First-principles data

At the HSE06 on r²SCAN geometries level, InAlP2 (P-4m2) with Te replacing 3.12% of the P atoms, i.e. 6.8×10²⁰ Te atoms per cm³ (ordered alloy, periodic array of neutral dopants, at the undoped r2SCAN lattice, no spin-orbit coupling) (remark: not checked against measurements) shows a doping-induced valence band edge shift (aligned at the host cores) of -0.038 eV, a Bloch spectral weight of the VB edge of 99 %, a percentage contribution of tellurium to the valence band maximum (VBM) of 3.2 %, an E_C(doped) − E_C(undoped) with the host cores aligned of -0.098 eV, a CBM spectral weight of 93 % and a percentage contribution of tellurium to the conduction band minimum (CBM) of 1.7 %.
At the r²SCAN+rVV10//rev-vdW-DF2 level, solid Ag4(C10H17N2)4 (C10H17N2 has SMILES CC1(C)CC2CC(C)(C)[N-]C2=N1) (molecular crystal, space group Fddd, 2 formula units per primitive cell, an ordered model of a disordered crystal) (remark: the same calculation in rev-vdW-DF2 missed its lab check on differences between like compounds; melting and decomposition are ignored) shows a base-10 logarithm of the vapor pressure in Pa at 25 °C of -19.7, a base-10 logarithm of the vapor pressure in Pa at 275 °C of -1.2, a base-10 logarithm of the vapor pressure in Pa at 325 °C of 0.6, a base-10 logarithm of the vapor pressure in Pa at 375 °C of 2.1 and an equilibrium sublimation temperature at p = 1 Torr of 648 K.